Computed values

underdense amorphous InGaZnO4 of density 5.24 g/cm³, Ga atom (bonded to 4 O; 3.47 Å from the defect) at an O vacancy holding one H (charge +1; as H on metal; the missing O was bonded to 2 In and 2 Zn; nearest metals In at 2.2 Å, Zn at 2.3 Å, Zn at 3.2 Å, In at 3.3 Å and Ga at 3.5 Å); LAK on r²SCAN geometries (remark: such values missed their lab check; a learned potential made the glass; includes a lasting rearrangement of the glass); nuclear quadrupole coupling constant C_Q of ⁷¹Ga: 16.9 MHz